Compound & Space group & Case & Method & Remark & Result & measured \\
\hline
Ag2TeS & Cmc21 & (100) surface, 11.1 Å film & DFT-LDA & doubtful: it includes the strain energy of another functional's geometry & surface energy 0.50 J/m2 & - \\
WC-type tantalum nitride & - & - & PET-MAD-S 1.6 (machine-learned potential) & - & shear modulus (Hill average) 220.8 GPa; Young's modulus (Hill average) 515.8 GPa; elastic constant C11 546.5 GPa; elastic constant C12 133.8 GPa; elastic constant C13 70.61 GPa; elastic constant C33 692.8 GPa & TaN (hexagonal): Young's modulus 590 GPa \\
ZrPdAg & P63/mmc & (10-10) surface, 12.3 Å film & rev-vdW-DF2 & - & density of states within about 0.2 eV of the Fermi level 0.782 states/eV per atom & - \\
NiAuSn4 & P21/c & (010) surface, 12.7 Å film & SevenNet-l3i5 (machine-learned potential) & - & surface energy 0.30 J/m2 & - \\
Li3SbNi2O6 & C2/m & (010) surface, 13.4 Å film & mTASK & - & largest spin moment on one atom 1.708 μB & - \\
Ir2 Ta1 Ti5 & P-4m2, no. 115 & neutral Ti vacancy (site 1 of 2), 32-atom cell, from the pure elements & vdW-DF-cx & doubtful: it includes the strain energy of another functional's geometry & formation energy 3.17 eV & - \\
Ag3 Cu4 & I4/mmm, no. 139 & Cd-for-Ag substitution (12-fold site), 1 in 15 & mBEEF & doubtful: it includes the strain energy of another functional's geometry & substitution energy -0.22 eV & - \\
Ir4Bi3SbSe4 & R3 & - & hybrid DFT (HSE06) & - & formation energy -0.49 eV/atom & - \\
Ti2 W1 & I4/mmm, no. 139 & neutral W vacancy, 27-atom cell, Ti-rich & DFT (r2SCAN) & - & formation energy 2.21 eV & - \\
Au2 Ba1 Bi1 In1(100) surface & I-4m2, no. 119 & 4.7 Å film & DFT (PBEsol) & - & surface energy 0.62 J/m2 & - \\
Br2 H12 Sr7 & P-6, no. 174 & neutral Br vacancy (23-fold site), 63-atom cell & hybrid DFT (HSE06) & - & calculated widest gap near the Fermi level 2.712 eV; calculated gap between filled and empty levels 1.089 eV; net spin moment of the cell 1 μB; largest spin moment on one atom 0.013 μB & - \\
orthorhombic lanthanum yttrium oxide & Pnma, no. 62 & Sr-for-Y substitution, 1 in 8 & DD-PBE0 & doubtful: the k-mesh, or the interpolation on it, may be too coarse & calculated widest gap near the Fermi level 6.032 eV; calculated gap between filled and empty levels 0.000 eV & - \\
Mo1 Se4 Sn1 & - & 2D sheet & DFT (r2SCAN) & - & lattice constant a 3.447 Å; lattice constant b 6.588 Å; height between the outermost atoms 3.320 Å & - \\
C4 Nb2 Si1 Ta1 & P3m1, no. 156 & B-for-C substitution (next to 3 Nb and 1 Si), 1 in 16 & r²SCAN+SOC & doubtful: it includes the strain energy of another functional's geometry & substitution energy 0.72 eV & - \\
ZrPd5Ag2 & I4/mmm & neutral Ag-on-Zr antisite, 32-atom cell & HSE12s & - & density of states within about 0.4 eV of the Fermi level 0.193 states/eV per atom & - \\
Al5 Cu1 Rh4 & P4/mmm, no. 123 & - & DFT (r2SCAN) & - & density of states within about 0.4 eV of the Fermi level 0.242 states/eV per atom & - \\
F6 Ru1 Tl1(11-20) surface & R-3m, no. 166 & 11.6 Å film & SCAN+rVV10 & - & net magnetic moment 0.38 μB/atom & - \\
Sc2InS & R3m & - & DFT (PBEsol) & without LO-TO splitting & highest zone-center phonon frequency 368 cm-1 & - \\
Cu1 O4 Sr1 & P-1, no. 2 & - & MACE-MPA-0 (machine-learned potential) & doubtful: it relaxed to a cell whose proportions differ from the given one's by over 8%; without LO-TO splitting & highest zone-center phonon frequency 1054 cm-1 & - \\
Al3 Co2 Nb1 & P4/mmm, no. 123 & - & hybrid DFT (HSE06) & - & calculated band gap 0.00 eV & - \\
Ga1 Mg4 Zn1(110) surface & P4/mmm, no. 123 & 9.2 Å film & DFT (PBEsol) & doubtful & density of states within about 0.2 eV of the Fermi level 0.347 states/eV per atom & - \\
rubidium hexaiodopalladate (Rb2PdI6) & Fm-3m, No. 225 & - & hybrid DFT (HSE06) & - & calculated widest gap near the Fermi level 0.708 eV; calculated gap between filled and empty levels 0.708 eV & - \\
La1 Mn12 & I4/mmm, no. 139 & - & BEEF-vdW & doubtful & density of states within about 0.4 eV of the Fermi level 1.326 states/eV per atom; spin polarisation near the Fermi level -6.95 %; largest spin moment on one atom 1.557 μB & - \\
Al1 La1 Zn1 & P4/nmm, no. 129 & Ga-for-Al substitution, 1 in 8 & PET-OMAD-S (machine-learned potential) & - & substitution energy -0.20 eV & - \\
Ti$_{3}$ZnC$_{2}$ MAX phase & - & Hf-for-Ti substitution (3-fold site), 1 in 24 & DFT (PBEsol) & - & density of states within about 0.4 eV of the Fermi level 0.511 states/eV per atom & - \\
Ca1 Cu2 Mg2 & I4/mmm, no. 139 & neutral Ca on the Mg site, 25-atom cell, from the pure elements & DFT (r2SCAN) & - & formation energy 0.44 eV & - \\
Mo2 Ni3 P3 W1 & Amm2, no. 38 & - & BEEF-vdW & - & formation energy -0.48 eV/atom & - \\
Mg2 Sr1 Y1(110) surface & P4/mmm, no. 123 & 8.4 Å film & DFT-LDA & - & work function 3.22 eV & - \\
Ge3 Sn1 & C2/m, no. 12 & - & DFT (r2SCAN) & - & lattice constant a 13.86 Å; lattice constant b 4.162 Å; lattice constant c 14.49 Å & - \\
In1 Ni3 & P6$_{3}$/mmc, no. 194 & - & DFT (r2SCAN) & - & density of states within about 0.4 eV of the Fermi level 0.841 states/eV per atom; spin polarisation near the Fermi level -42.07 %; largest spin moment on one atom 0.296 μB & - \\
Ru2 W1 Zn1 & P4/mmm, no. 123 & - & PBEsol+DMFT & - & largest lasting moment of a d shell in the paramagnet 0.073 μB; largest instantaneous moment of a d shell 1.480 μB; mass enhancement of the quasiparticles 1.092 & - \\
Rb2 Sn1 Te4 Zn2(010) surface & C2/m, no. 12 & 8.9 Å film & DFT (PBEsol) & - & calculated smallest direct gap 1.082 eV & - \\